Calculated properties

| crystal | symmetry | system | functional | remark | result |
|---|---|---|---|---|---|
| TaRh | P4/mmm | - | AM05 | - | electronic density of states near the Fermi level (within about 0.4 eV) 0.763 states/eV per atom |
| galena (PbS) | Fm-3m | -2% equibiaxial strain in (111) | DFT (LDA) | - | min. optical phonon freq. at Γ (imag. as negative) 78.90 1/cm |
| PtFe2Ni | R-3m | - | DFT-r2SCAN | - | calculated density 11.87 g/cc; mean NN distance 2.540 angstrom; lattice parameter a 2.652 angstrom; lattice parameter c 25.19 angstrom; mean bond length between the Pt site and its 12 nearest neighbours 2.674 angstrom |
| Ba2FeAgO6 | Fm-3m | - | DFT-r2SCAN | not the ground state | K0 121 GPa |
| CoRh7 | Fm-3m | - | DFT-PBEsol | not the ground state | V/N 13 A^3/atom |
| MgMoRh2 | P4/mmm | - | HISS | doubtful | Fermi velocity averaged over the Fermi surface 6.527 10⁵ m/s |
| Ge2Si5C | Pmm2 | - | GFN1-xTB (tight binding) | without LO-TO splitting | highest-frequency Γ mode without LO–TO splitting 656 1/cm |
| Cs2Na2HgSb2 | R-3m | - | r²SCAN+D3(BJ) | without LO-TO splitting | highest-frequency Γ mode without LO–TO splitting 198 1/cm |
| CuNb2Sb3 | P-4m2 | uniaxial ε_[001] = +1.5%, ε⊥ = 0 | DFT-r2SCAN | - | mean NN distance 2.797 angstrom; shortest Nb–X distance (X in the first shell) 2.865 angstrom; largest Nb–ligand distance in the first coordination shell 3.052 angstrom |
| ordered Cd0.75Mg0.25S0.75Te0.25 | P3m1 | - | DFT-PBEsol | - | formation enthalpy -0.7 eV/atom |
| SnSe | P3m1 | +2.4% equibiaxial strain in (0001) | rVV10 | doubtful: it relaxed to a cell whose proportions differ from the given one's by over 8% | strain energy 4.886 meV per atom; average in-plane normal stress (+ tensile, − compressive) 1.102 GPa |
| SrMg2H6 | P-31m | -2.25% biaxial strain in the (11-20) plane | optPBE-vdW | - | strain energy 3.210 meV per atom; average in-plane normal stress (+ tensile, − compressive) -1.630 GPa |
| Zr2TiCu | P4_2/mmc | - | MS-B86bl | doubtful: it includes the strain energy of another functional's geometry | formation enthalpy 0.0 eV/atom |
| Ag4InSn3Sb4 | Pm | - | DFT-PBEsol | - | formation enthalpy 0.0 eV/atom |
| FeOsC8O8 | C2/m | - | rVV10 | - | V/N 15 A^3/atom |
| Zr4InB2S | P-6m2 | - | DFT-HSE06 | - | electronic density of states near the Fermi level (within about 0.2 eV) 0.365 states/eV per atom |
| MoP | P-6m2 | under biaxial strain of +3% in the (11-20) plane, other dimensions fixed | rSCAN | - | electronic density of states near the Fermi level (within about 0.2 eV) 0.412 states/eV per atom; Fermi velocity averaged over the Fermi surface 5.936 10⁵ m/s |
| YIrRh2C | P4/mmm | - | DFT-PBEsol | - | C44 88.98 GPa; Hill-averaged Poisson ratio 0.334; longitudinal wave velocity of the polycrystalline aggregate 5.443 km/s; transverse elastic wave velocity in the polycrystal 2.717 km/s; elastic Debye temperature θD 375.1 K |
| ScAlF6 | Fm-3m | - | DFT-r2SCAN | - | min. optical phonon freq. at Γ (imag. as negative) -35.75 1/cm |
| MoSi2C3 | P3m1 | - | DFT-r2SCAN | - | formation enthalpy 0.0 eV/atom |
| YInGaAlP4 | Pm | - | DFT (LDA) | - | formation enthalpy -0.5 eV/atom |
| Ga6Se5S | P3m1 | under an applied pressure of 6 GPa | DFT (LDA) | - | V/N 21 A^3/atom |
| CsPbAlCl6 | P312 | - | DFT-r2SCAN | - | formation enthalpy -1.8 eV/atom |
| TaPd | P4/nmm | -1.5% biaxial strain in the (001) plane | DFT-r2SCAN | - | electronic density of states near the Fermi level (within about 0.2 eV) 0.501 states/eV per atom; strain energy 7.045 meV per atom; average in-plane normal stress (+ tensile, − compressive) -4.421 GPa |